Within DFT-PBEsol, wz-AlN:Ca,Si with 16.7% Ca and 16.7% Si as percentages of all cation sites (film orientation (0001), +3% biaxial strain, Al32Ca8Si8N48 simulation cell, one quasi-random structure) (remark: the same calculation in HSE06 missed its lab check) is found to have a calculated band gap (counting any defect levels) of 2.12 eV. polar orthorhombic (Pca21) ZrO2 with Sr on 3.12% of the cation sites and compensating vacancies on 1.56% of the O sites (stress-free, one quasi-random Zr31SrO63 cell, lowest unconstrained path found for polarization reversal in 32 formula units) was studied in HSE06 on r²SCAN+rVV10 geometries (remark: the saddle is unconfirmed), where its calculated band gap (at the transition state) equals 5.52 eV. polar orthorhombic (Pca21) HfO2 with Zr on 50% of the cation sites (stress-free, one quasi-random Hf16Zr16O64 cell, lowest unconstrained path found for polarization reversal in 32 formula units) was studied in HSE06 on r²SCAN+rVV10 geometries, where its calculated band gap (at the transition state) equals 5.67 eV. Within r²SCAN+rVV10, the 180° wall between polar domains on the (21-30) plane of wurtzite ZnO (IDB* model, kink interval 2½ cells, step mechanism: kink motion, biaxial strain (in the plane perpendicular to the polarization axis): +2%) (remark: not checked against measurements; small changes of the gap are unreliable) is found to have a calculated band gap (of a single domain, on the supercell's k-mesh) of 1.23 eV, a calculated band gap (with the walls, on the supercell's k-mesh) of 1.22 eV, a valence band edge relative to a single domain's of 0.02 eV and a conduction band edge relative to a single domain's of 0.02 eV. Within HSE06 on r²SCAN+rVV10 geometries, O-deficient orthorhombic Pca2_1 Hf0.5Zr0.5O2 with uncompensated vacancies on 3.12% of the O sites (no applied stress, one quasirandom Hf16Zr16O62 supercell, single-domain homogeneous reversal by way of the T phase (P4_2/nmc)) is found to have a calculated band gap (at the transition state) of 1.99 eV. Within HSE06 on r²SCAN+rVV10 geometries, ZrO2:Ba (Pca2₁, 3.12% cation-site substitution, 1.56% of O sites vacant for charge balance) (biaxially strained (+2%) (001) film, single Zr31BaO63 SQS, coherent polarization reversal, O-crossing path through Pbcm (cation planes traversed)) is found to have a calculated band gap (at the transition state) of 4.53 eV. monoclinic ZrO2, space group P21/c, doped with dysprosium (18.8% of cation sites) and containing 4.69% compensating oxygen vacancies (fully relaxed Zr26Dy6O61 supercell, one special quasi-random structure) was studied in DFT-HSE06 (remark: not checked against measurements; 4f levels left out), where its calculated band gap (counting any defect levels) equals 5.23 eV. wurtzite AlN with Gd on 16.7% of the cation sites ((0001) film at -3% biaxial strain, one quasi-random Al40Gd8N48 cell) was studied in DFT (LDA) (remark: the same calculation in HSE06 missed its lab check; 4f levels left out), where its calculated band gap (counting any defect levels) equals 3.33 eV. Within DFT-r2SCAN, m-Hf0.5Zr0.5O2 (space group P21/c) with substitutional Al at 12.5% and Si at 6.25% of cation sites plus charge-compensating vacancies at 3.12% of O sites (fully relaxed Hf13Zr13Al4Si2O62 supercell, one special quasi-random structure) (remark: not checked against measurements) is found to have a calculated band gap (counting any defect levels) of 4.35 eV. sphalerite-structure GaN:(Ca,Hf) with 8.33 at.% Ca and 8.33 at.% Hf relative to all cations (fully relaxed Ga40Ca4Hf4N48 supercell, one special quasi-random structure) was studied in DFT (LDA) (remark: the same calculation in HSE06 missed its lab check), where its calculated band gap (counting any defect levels) equals 1.53 eV. wurtzite AlN with Mg on 16.7% of the cation sites and Hf on 16.7% of the cation sites (stress-free, one quasi-random Al32Mg8Hf8N48 cell, lowest unconstrained path found for polarization reversal in 48 formula units) was studied in HSE06 on r²SCAN+rVV10 geometries, where its calculated band gap (at the transition state) equals 3.25 eV. GaN:Zn,Ti (8.33 and 8.33 cat%, respectively), layered hexagonal structure with the layers fixed flat (fully relaxed Ga40Zn4Ti4N48 supercell, one special quasi-random structure) was studied in DFT-r2SCAN (remark: the same calculation in HSE06 missed its lab check), where its calculated band gap (counting any defect levels) equals 1.85 eV. Sc-doped wurtzite AlN with Sc on 50% of cation sites, confined to alternate (0001) planes (fully relaxed Al24Sc24N48 supercell) was studied in DFT-HSE06 (remark: this method missed its lab check), where its calculated band gap (counting any defect levels) equals 4.54 eV. Within DFT-r2SCAN, wz-AlN:Zn,Si with 16.7% Zn and 16.7% Si as percentages of all cation sites (film orientation (0001), +3% biaxial strain, Al32Zn8Si8N48 simulation cell, one quasi-random structure) (remark: the same calculation in HSE06 missed its lab check) is found to have a calculated band gap (counting any defect levels) of 2.94 eV. wurtzite GaN with Sc on 33.3% of the cation sites ((0001) film at +3% biaxial strain, one quasi-random Ga32Sc16N48 cell) was studied in r²SCAN+rVV10 (remark: the same calculation in HSE06 missed its lab check), where its calculated band gap (counting any defect levels) equals 2.46 eV. Within HSE06 on r²SCAN+rVV10 geometries, Al-doped wurtzite Ga0.75Sc0.25N with Al on 8.33% of cation sites (stress-free, one Ga32Sc12Al4N48 SQS, homogeneous ferroelectric reversal along the path through the layered-hexagonal nonpolar reference) is found to have a calculated band gap (at the transition state) of 2.90 eV. BaTiO3 crystallized in a perovskite lattice ((111) epitaxial film at a biaxial misfit strain of -2%, R3m phase) was studied in HSE06 on r²SCAN+rVV10 geometries (remark: not checked against measurements), where its calculated band gap equals 3.69 eV. La-doped wurtzite AlN with La on 33.3% of cation sites (fully relaxed Al32La16N48 supercell, one special quasi-random structure) was studied in DFT-HSE06 (remark: this method missed its lab check), where its calculated band gap (counting any defect levels) equals 2.92 eV. Within rev-vdW-DF2 with spin-orbit coupling, an R-stacked bilayer of trigonal prismatic WSe2 with the top-layer anions directly above the bottom-layer metal atoms (out-of-plane pressure of 1 GPa, stacking labeled bottom to top, anions in uppercase) (remark: not checked against measurements) is found to have a calculated band gap of 1.06 eV. Ge-doped brookite TiO2 (7 Ge on Ti sites per 8 f.u.) (single quasirandom supercell with P1 symmetry at zero stress) was studied in HSE06 on r²SCAN+rVV10 geometries (remark: not checked against measurements; the brookite cell's phonons weren't tested), where its calculated band gap equals 4.51 eV. TiO2:Nd,H (rutile, 1 Nd_Ti + 1 H_i in 8 f.u.) (minimum-energy configuration among those examined, symmetry P1, at zero applied stress) was studied in DD-PBE0 on r²SCAN+rVV10 geometries (remark: not checked against measurements; the rutile cell is partly reconstructed; 4f levels left out), where its calculated band gap equals 3.89 eV. wurtzite AlN with Li on 4.17% of the cation sites and Hf on 8.33% of the cation sites (stress-free, one quasi-random Al42Hf4Li2N48 cell) was studied in DFT-HSE06 (remark: this method missed its lab check), where its calculated band gap (counting any defect levels) equals 4.31 eV. Within HSE06 on r²SCAN+rVV10 geometries, rutile TiO2 ((101) film clamped to the lattice of RuO2, space group P21/c) (remark: not checked against measurements) is found to have a calculated band gap of 3.43 eV. a rutile cell of 8 TiO2 formula units in which hafnium replaces 1 of the titanium atoms ((001) epitaxial film at a biaxial misfit strain of 0%, C2/m phase) was studied in HSE06 on r²SCAN+rVV10 geometries (remark: not checked against measurements), where its calculated band gap equals 3.54 eV.